DFT results

a-S0.61As0.2Ge0.19 was studied in hybrid DFT (HSE06) (remark: a learned potential made the glass), where its computed gap without tail states equals 2.93 eV.
a-Se0.72S0.13As0.09Ge0.06 was studied in r²SCAN+rVV10 (remark: a learned potential made the glass), where its mass density equals 3.987 g/cm³, its Young's modulus of elasticity equals 12.5 GPa, its average number of nearest neighbors per atom equals 2.21, its mean bond length equals 2.347 angstrom and its per-atom formation energy equals 0.00914 eV atom⁻¹.
Within DFT (r2SCAN), amorphous Fe58B27Ta9Co6 (remark: a learned potential made the glass) is found to have a mass density of 8.682 g/cm³, an average number of nearest neighbors per atom of 11.9, a mean bond length of 2.464 angstrom and a per-atom formation energy of -0.0304 eV atom⁻¹.
Within r²SCAN with HSE06's shift, amorphous Ga20Ge18S50Se12 (remark: a learned potential made the glass) is found to have an index of refraction (n) for 1550 nm light of 2.264.
Within r²SCAN with HSE06's shift, amorphous Ge9Te82Se9 (remark: a learned potential made the glass) is found to have an index of refraction (n) for 1550 nm light of 4.396.
a-Te0.53Ge0.38Sb0.09 was studied in r²SCAN with HSE06's shift (remark: a learned potential made the glass; this method failed a lab check: Tauc gap, between like materials), where its computed optical band gap (Tauc) equals 0.406 eV.
Co-B metallic glass (30 at.% B, balance Co) was studied in DFT (r2SCAN) (remark: a learned potential made the glass), where its mass density equals 8.079 g/cm³, its average number of nearest neighbors per atom equals 12.0, its mean bond length equals 2.349 angstrom and its per-atom formation energy equals -0.00995 eV atom⁻¹.
Within r²SCAN+D3, a-S0.67Ge0.19As0.14 (remark: a learned potential made the glass) is found to have a computed gap without tail states of 2.36 eV.
Within r²SCAN+rVV10, a-Zn0.54Ge0.3W0.1Ga0.06O1.53 (remark: a learned potential made the glass) is found to have a mass density of 5.229 g/cm³, a Young's modulus of elasticity of 70.7 GPa, a cation coordination number (mean) of 4.38, a mean bond length of 1.902 angstrom and a per-atom formation energy of -1.77 eV atom⁻¹.
Within r²SCAN+rVV10, a-As-Te (50 at.% Te, balance As) (remark: a learned potential made the glass) is found to have a mass density of 5.349 g/cm³, a Young's modulus of elasticity of 20.0 GPa, an average number of nearest neighbors per atom of 2.55 and a per-atom formation energy of 0.122 eV atom⁻¹.
Within DFT (r2SCAN), Fe0.8P0.14C0.06 metallic glass (remark: a learned potential made the glass) is found to have a mass density of 7.142 g/cm³, an average number of nearest neighbors per atom of 12.0, a mean bond length of 2.543 angstrom and a per-atom formation energy of 0.0139 eV atom⁻¹.
Within DFT (r2SCAN), Ca0.68Zr0.2Zn0.12 metallic glass (remark: a learned potential made the glass) is found to have a mass density of 2.524 g/cm³, an average number of nearest neighbors per atom of 12.1, a mean bond length of 3.650 angstrom and a per-atom formation energy of 0.0813 eV atom⁻¹.